LAK ΔSCF on r²SCAN geometries predicts that a W atom (bonded to 2 O at 2.05 to 2.07 Å and 6 W at 2.69 to 3.23 Å; bonded to the added O; in the electrode's outer plane that the polarization points towards) at interstitial O (1.9 Å into the orthorhombic Hf0.5Zr0.5O2 from the electrode's outer plane that the polarization points towards) in a stack of orthorhombic Hf$_{0.5}$Zr$_{0.5}$O$_2$ film between (001)-oriented tungsten electrodes, with 6.0 extra oxygen atoms per square nanometer (remark: atoms' shifts narrowly missed their lab check; one small model of the interface; the stack has a lower, rebuilt form; includes a wider rearrangement of the stack) has a W 4f7/2 XPS peak position in binding energy (E$_F$ = 0, calibrated to one measured peak) of 31.50 eV and a W 4f core-level shift relative to the mean binding energy inside the defect-free electrode of 0.46 eV.

HISS gives a Si dangling bond (backed by three O) with Sb in place of the Si near the interface of SiO2 on Si0.75Ge0.25(110) strained to Si (distance from interface 2 into the amorphous SiO$_2$: 4.3 Å) (remark: one site in one model; shallow levels aren't counted) a lowest-energy charge state over the entire Si$_{0.75}$Ge$_{0.25}$ bandgap of 0.00 e.